Calculated properties

| formula | symmetry | functional | electron mass (at 13° from the normal to the bc plane) [m_e] | electron mass (at 17° from [1−11]) [m_e] | electron mass (at 6° from [1−1−1]) [m_e] |
|---|---|---|---|---|---|
| C18H10Cl2O2S2 | P-1, no. 2 | r²SCAN+rVV10 | 5.0 | 17 | 24 |